Simulation summary

In the lab, BaB2O4 (β, R3c) shows a band gap of 6.2 eV. We ran GW (G0W0@r2SCAN) on BaB2O4 (P212121) (start: r²SCAN) and found that its calculated band gap is 7.87 eV.